First-principles data

DFT-r2SCAN gives tantalum digermanide (C2/m, No. 12) a d_avg (Ge site to first-shell neighbours) of 2.755 Å. DFT-PBEsol predicts that scandium digermanide (C2/m, No. 12) has a d_avg (Ge site to first-shell neighbours) of 2.529 Å. DFT-PBEsol gives Ge2ZrSnO6 (Pm, No. 6) a d_avg (Ge site to first-shell neighbours) of 1.902 Å.